Simulation summary

When tetragonal Ta2FeIr2NiZn2 (P-4m2, No. 115) is calculated with r²SCAN, the DOS within ~0.4 eV of EF is 0.449 states/eV per atom.